PdSbPo in #146 | r2SCAN with spin-orbit coupling | Fermi-surface-averaged spin splitting in r²SCAN: 107 meV
PtTlSe in #198 | r2SCAN with spin-orbit coupling | Fermi-surface-averaged spin splitting in r²SCAN: 46 meV
SnNb2TaH in #40 | r2SCAN with spin-orbit coupling | Fermi-surface-averaged spin splitting in r²SCAN: 35 meV
AuHf2Sb3 in #115 | r2SCAN with spin-orbit coupling | Fermi-surface-averaged spin splitting in r²SCAN: 85 meV
Sr2Hg3Pb in P3m1 | r2SCAN with spin-orbit coupling | Fermi-surface-averaged spin splitting in r²SCAN: 79 meV
TaMoTe4 in Pmn21 | r2SCAN with spin-orbit coupling | Fermi-surface-averaged spin splitting in r²SCAN: 33 meV
ZnNiLa2I in #187 | r2SCAN with spin-orbit coupling | Fermi-surface-averaged spin splitting in r²SCAN: 20 meV
BiPbTe3 in #160 | r2SCAN with spin-orbit coupling | Fermi-surface-averaged spin splitting in r²SCAN: 61 meV
LaIrGe3 in I4mm | r2SCAN with spin-orbit coupling | Fermi-surface-averaged spin splitting in r²SCAN: 133 meV
PbPdRa in #198 | r2SCAN with spin-orbit coupling | Fermi-surface-averaged spin splitting in r²SCAN: 93 meV
MoTaS4 in #25 | r2SCAN with spin-orbit coupling | Fermi-surface-averaged spin splitting in r²SCAN: 122 meV
TaSbS2 in #187 | r2SCAN with spin-orbit coupling | Fermi-surface-averaged spin splitting in r²SCAN: 96 meV